[DFT (PBEsol)] Cd4As2Se (P-6m2): density of states within about 0.2 eV of the Fermi level = 0.085 states/eV per atom
[DFT-LDA] In4BAs2Sb3 (R3m): density of states within about 0.2 eV of the Fermi level = 0.069 states/eV per atom